DFT results

## CFe2Ge2LaSc (Cm)
r²SCAN results
electric field gradient (EFG) Vzz at lanthanum nuclei: 3.05 ×10²¹ V/m²
lanthanum electric field gradient (EFG) asymmetry parameter: 0.50
magnitude of the La quadrupole coupling constant: 15.2 MHz
highest La NQR frequency: 3.17 MHz
electric field gradient (EFG) Vzz at scandium nuclei: -1.93 ×10²¹ V/m²
scandium electric field gradient (EFG) asymmetry parameter: 0.26